At the r2SCAN+rVV10 level, CsLi3Ba4As3 [P-6m2] shows a γ (most stable face and termination) of 0.18 J/m^2.
At the r2SCAN meta-GGA level, GaRh2Ni5 [P4/mmm] (element: Rh) shows a γ (most stable face and termination) of 1.64 J/m^2, a Φ (lowest-energy face, lowest-energy termination) of 4.90 eV and a top-view Rh coverage of the most stable facet of 49 %.
According to DFT (PBEsol), Pt3Mo8Ti11Sc2B24 [Pmmm] (element: Pt) has a γ (most stable face and termination) of 1.90 J/m^2.
At the r2SCAN meta-GGA level, Ta6TlS4 [Pmc21] shows a γ (most stable face and termination) of 0.17 J/m^2.
At the DFT (PBEsol) level, Sc3CO2 [C2/c] shows a γ (most stable face and termination) of 1.32 J/m^2 and a Φ (lowest-energy face, lowest-energy termination) of 2.04 eV.
At the r2SCAN+rVV10 level, CsK2Sc9Te12 [C2/m] shows a γ (most stable face and termination) of 0.36 J/m^2 and a Φ (lowest-energy face, lowest-energy termination) of 0.78 eV.
According to r2SCAN meta-GGA, Ru3Ta2Ac [P4/mmm] has a γ (most stable face and termination) of 0.37 J/m^2 and a Φ (lowest-energy face, lowest-energy termination) of 2.02 eV.
At the r2SCAN meta-GGA level, BaTiW29Al4Ge2B32 [Cmmm] shows a γ (most stable face and termination) of 0.61 J/m^2 and a Φ (lowest-energy face, lowest-energy termination) of 1.44 eV.
According to r2SCAN meta-GGA, Cu9Ca2CsAs5 [P-6m2] has a γ (most stable face and termination) of 0.38 J/m^2 and a Φ (lowest-energy face, lowest-energy termination) of 1.43 eV.
According to r2SCAN+rVV10, ThY2RbSb2Te2 [R-3m] has a γ (most stable face and termination) of 0.51 J/m^2.
According to BEEF-vdW, Al7Th6CsGe2Si9 [P-6m2] has a γ (most stable face and termination) of 0.34 J/m^2 and a Φ (lowest-energy face, lowest-energy termination) of 1.87 eV.
At the DFT (PBEsol) level, Cs2Ba4Sc20Hf2Ge6N17 [I4/mmm] shows a γ (most stable face and termination) of 0.04 J/m^2 and a Φ (lowest-energy face, lowest-energy termination) of 1.34 eV.